[r²SCAN+rVV10] alpha-cristobalite SiO2 (101) surface carrying 4.9 × 10¹⁴ single silanols/cm², band of the bend of OH bonded to Si (mixed with the Si-O stretch of OH bonded to Si; motion of the slab's own bonds; 2 modes per cell) at the reacting site before the step Ru(chd)(CO)3 → Ru(chd)(CO)2* + CO (chd = 1,3-cyclohexadiene), slab model with a cell area of 1.6 nm² (remark: such values missed their lab check in r2SCAN+rVV10): intensity-weighted harmonic frequency ΣI_iω_i/ΣI_i = 982 cm⁻¹